Simulation summary

* chalcopyrite CdSnP2: DFT (r2SCAN) C33 90.78 GPa, C44 43.37 GPa, Hill-averaged Poisson ratio 0.290, longitudinal acoustic velocity (polycrystalline average) 4.750 km s⁻¹, transverse acoustic velocity vT in polycrystalline form 2.582 km s⁻¹, Debye temperature ΘD from the average sound velocity 291.2 K; vs experiment: Debye temperature = 264 K (chalcopyrite)
* TiNiSi4 (space group R-3m): DFT-PBEsol C33 301.8 GPa, C44 107.9 GPa, polarization-averaged intraband plasma energy 3.164 eV, ρ × λ (directional average) 21.44 10⁻¹⁶ Ω m², in-plane ρ0 × λ (⊥ c) 25.30 10⁻¹⁶ Ω m², Hill-averaged Poisson ratio 0.261
* SrLaAu2P2 (space group P-3m1): hybrid DFT (HSE06) C33 113.2 GPa, C44 37.75 GPa, Hill-averaged Poisson ratio 0.264, longitudinal acoustic velocity (polycrystalline average) 4.158 km s⁻¹, transverse acoustic velocity vT in polycrystalline form 2.355 km s⁻¹, Debye temperature ΘD from the average sound velocity 275.2 K
* MgCoB (space group P4/nmm): DFT-PBEsol C33 110.5 GPa, C44 89.74 GPa, polarization-averaged intraband plasma energy 3.869 eV, intraband plasma frequency ωp (E ∥ ab) 4.271 eV, intraband plasma frequency ωp (E ∥ c) 2.901 eV, ρ × λ (directional average) 19.09 10⁻¹⁶ Ω m²
* Zr2Ru3Si (space group R-3m): DFT-PBEsol C33 321.8 GPa, C44 50.98 GPa, polarization-averaged intraband plasma energy 3.805 eV, intraband plasma frequency ωp (E ∥ ab) 3.384 eV, intraband plasma frequency ωp (E ∥ c) 4.531 eV, ρ × λ (directional average) 11.15 10⁻¹⁶ Ω m²
* Sn7Ge3Pb2 (space group P3m1): DFT-PBEsol C33 77.70 GPa, C44 18.74 GPa, highest Gamma-point phonon wavenumber of the calculated cell 233.4 cm-1, Hill-averaged Poisson ratio 0.293, longitudinal acoustic velocity (polycrystalline average) 3.369 km s⁻¹, transverse acoustic velocity vT in polycrystalline form 1.822 km s⁻¹
* HfTaGaC (space group P-3m1): DFT-PBEsol C33 293.8 GPa, C44 130.5 GPa, Hill-averaged Poisson ratio 0.223, longitudinal acoustic velocity (polycrystalline average) 5.227 km s⁻¹, transverse acoustic velocity vT in polycrystalline form 3.122 km s⁻¹, Debye temperature ΘD from the average sound velocity 418.1 K
* TaWMoAs3 (space group R3): DFT-PBEsol C33 398.1 GPa, C44 176.9 GPa, polarization-averaged intraband plasma energy 4.475 eV, intraband plasma frequency ωp (E ∥ ab) 3.896 eV, intraband plasma frequency ωp (E ∥ c) 5.453 eV, ρ × λ (directional average) 11.83 10⁻¹⁶ Ω m²
* Pd5SnAs (space group P4/mmm): DFT-PBEsol C33 225.7 GPa, C44 55.76 GPa, Hill-averaged Poisson ratio 0.376, longitudinal acoustic velocity (polycrystalline average) 4.667 km s⁻¹, transverse acoustic velocity vT in polycrystalline form 2.082 km s⁻¹, Debye temperature ΘD from the average sound velocity 278.1 K
* MgAl2Se4 (space group I-4): Hartree-Fock C33 61.53 GPa, C44 35.12 GPa, Hill-averaged Poisson ratio 0.244, longitudinal acoustic velocity (polycrystalline average) 4.593 km s⁻¹, transverse acoustic velocity vT in polycrystalline form 2.671 km s⁻¹, Debye temperature ΘD from the average sound velocity 292.8 K
* NbRu5Al4 (space group P4/mmm): DFT-PBEsol C33 370.6 GPa, C44 114.0 GPa, Hill-averaged Poisson ratio 0.284, longitudinal acoustic velocity (polycrystalline average) 6.613 km s⁻¹, transverse acoustic velocity vT in polycrystalline form 3.630 km s⁻¹, Debye temperature ΘD from the average sound velocity 503.4 K
* ZrPtGe (space group P-62m): DFT-PBEsol C33 259.3 GPa, C44 97.49 GPa, Hill-averaged Poisson ratio 0.364, longitudinal acoustic velocity (polycrystalline average) 4.673 km s⁻¹, transverse acoustic velocity vT in polycrystalline form 2.161 km s⁻¹, Debye temperature ΘD from the average sound velocity 282.6 K
* Ca3Mg3Ga2 (space group P-62m): DFT-PBEsol C33 39.70 GPa, C44 23.79 GPa, Hill-averaged Poisson ratio 0.308, longitudinal acoustic velocity (polycrystalline average) 4.569 km s⁻¹, transverse acoustic velocity vT in polycrystalline form 2.406 km s⁻¹, Debye temperature ΘD from the average sound velocity 270.2 K
* chalcopyrite BeSiN2 (space group I-42d): DFT-PBEsol C33 402.4 GPa, C44 241.1 GPa, Hill-averaged Poisson ratio 0.197, longitudinal acoustic velocity (polycrystalline average) 11.96 km s⁻¹, transverse acoustic velocity vT in polycrystalline form 7.348 km s⁻¹, Debye temperature ΘD from the average sound velocity 1191 K
* ScV2Al4 (space group I4/mmm): DFT-PBEsol C33 253.5 GPa, C44 96.02 GPa, Hill-averaged Poisson ratio 0.212, longitudinal acoustic velocity (polycrystalline average) 7.904 km s⁻¹, transverse acoustic velocity vT in polycrystalline form 4.777 km s⁻¹, Debye temperature ΘD from the average sound velocity 628.3 K
* Ta2W2Ir (space group I4/mmm): DFT-PBEsol C33 418.9 GPa, C44 97.57 GPa, Hill-averaged Poisson ratio 0.363, longitudinal acoustic velocity (polycrystalline average) 4.599 km s⁻¹, transverse acoustic velocity vT in polycrystalline form 2.132 km s⁻¹, Debye temperature ΘD from the average sound velocity 282.8 K
* Sr4Cu2N (space group I4/mmm): DFT-PBEsol C33 50.37 GPa, C44 13.22 GPa, Hill-averaged Poisson ratio 0.289, longitudinal acoustic velocity (polycrystalline average) 3.690 km s⁻¹, transverse acoustic velocity vT in polycrystalline form 2.010 km s⁻¹, Debye temperature ΘD from the average sound velocity 219.1 K
* Ca2PtAu (space group P4/mmm): DFT-PBEsol C33 93.02 GPa, C44 34.51 GPa, polarization-averaged intraband plasma energy 5.745 eV, intraband plasma frequency ωp (E ∥ ab) 5.785 eV, intraband plasma frequency ωp (E ∥ c) 5.664 eV, ρ × λ (directional average) 12.87 10⁻¹⁶ Ω m²
* Hf2Nb5 (space group R-3m): DFT-PBEsol C33 195.7 GPa, C44 39.34 GPa, Hill-averaged Poisson ratio 0.397, longitudinal acoustic velocity (polycrystalline average) 4.352 km s⁻¹, transverse acoustic velocity vT in polycrystalline form 1.796 km s⁻¹, Debye temperature ΘD from the average sound velocity 228.8 K
* ScZrTi2P2 (space group I4mm): DFT (r2SCAN) C33 283.6 GPa, C44 97.24 GPa, Hill-averaged Poisson ratio 0.240, longitudinal acoustic velocity (polycrystalline average) 7.219 km s⁻¹, transverse acoustic velocity vT in polycrystalline form 4.220 km s⁻¹, Debye temperature ΘD from the average sound velocity 547.1 K
* HfCuIn (space group P63mc): hybrid DFT (HSE06) C33 162.1 GPa, C44 82.22 GPa, Hill-averaged Poisson ratio 0.243, longitudinal acoustic velocity (polycrystalline average) 4.365 km s⁻¹, transverse acoustic velocity vT in polycrystalline form 2.542 km s⁻¹, Debye temperature ΘD from the average sound velocity 315.9 K
* Na2SrSnBr6 (space group R3): DFT-PBEsol C33 24.71 GPa, C44 8.54 GPa, Hill-averaged Poisson ratio 0.356, longitudinal acoustic velocity (polycrystalline average) 2.745 km s⁻¹, transverse acoustic velocity vT in polycrystalline form 1.298 km s⁻¹, Debye temperature ΘD from the average sound velocity 136.2 K
* La2Ni2GeSi (space group P-6m2): DFT-PBEsol C33 126.6 GPa, C44 32.37 GPa, polarization-averaged intraband plasma energy 4.188 eV, intraband plasma frequency ωp (E ∥ ab) 4.795 eV, intraband plasma frequency ωp (E ∥ c) 2.573 eV, ρ × λ (directional average) 11.34 10⁻¹⁶ Ω m²
* YAgGa2Al (space group I-4m2): DFT-PBEsol C33 185.8 GPa, C44 62.73 GPa, Hill-averaged Poisson ratio 0.251, longitudinal acoustic velocity (polycrystalline average) 5.059 km s⁻¹, transverse acoustic velocity vT in polycrystalline form 2.917 km s⁻¹, Debye temperature ΘD from the average sound velocity 364.6 K
* NaRbAu2 (space group P4/mmm): DFT-PBEsol C33 54.28 GPa, C44 14.20 GPa, Hill-averaged Poisson ratio 0.303
* BaZn2Al3 (space group P6/mmm): DFT-PBEsol C33 116.2 GPa, C44 45.94 GPa, polarization-averaged intraband plasma energy 5.945 eV, intraband plasma frequency ωp (E ∥ ab) 5.824 eV, intraband plasma frequency ωp (E ∥ c) 6.181 eV, ρ × λ (directional average) 11.97 10⁻¹⁶ Ω m²
* Cu2InBTe4 (space group I-4): DFT-PBEsol C33 87.46 GPa, C44 36.22 GPa, highest Gamma-point phonon wavenumber of the calculated cell 479.9 cm-1, Hill-averaged Poisson ratio 0.306, longitudinal acoustic velocity (polycrystalline average) 3.966 km s⁻¹, transverse acoustic velocity vT in polycrystalline form 2.095 km s⁻¹
* SrRhGa (space group P4/nmm): DFT-PBEsol C33 40.87 GPa, C44 23.48 GPa, polarization-averaged intraband plasma energy 1.825 eV, intraband plasma frequency ωp (E ∥ ab) 1.767 eV, intraband plasma frequency ωp (E ∥ c) 1.937 eV, ρ × λ (directional average) 49.08 10⁻¹⁶ Ω m²
* Ba3TiS4O (space group R3m): DFT-PBEsol C33 42.92 GPa, C44 6.96 GPa, Hill-averaged Poisson ratio 0.421, longitudinal acoustic velocity (polycrystalline average) 3.521 km s⁻¹, transverse acoustic velocity vT in polycrystalline form 1.297 km s⁻¹, Debye temperature ΘD from the average sound velocity 143.8 K
* NaNbS3 (space group R-3): vdW-DF-cx C33 37.38 GPa, C44 11.15 GPa, Hill-averaged Poisson ratio 0.317, longitudinal acoustic velocity (polycrystalline average) 4.189 km s⁻¹, transverse acoustic velocity vT in polycrystalline form 2.169 km s⁻¹, Debye temperature ΘD from the average sound velocity 256.5 K
* ZrNbRuN3 (space group P6322): DFT-PBEsol C33 632.9 GPa, C44 128.7 GPa, Hill-averaged Poisson ratio 0.312, longitudinal acoustic velocity (polycrystalline average) 7.317 km s⁻¹, transverse acoustic velocity vT in polycrystalline form 3.821 km s⁻¹, Debye temperature ΘD from the average sound velocity 576.9 K
* ZrPtIn5 (space group P4/mmm): DFT-PBEsol C33 124.9 GPa, C44 23.78 GPa, Hill-averaged Poisson ratio 0.373, longitudinal acoustic velocity (polycrystalline average) 3.667 km s⁻¹, transverse acoustic velocity vT in polycrystalline form 1.653 km s⁻¹, Debye temperature ΘD from the average sound velocity 198.8 K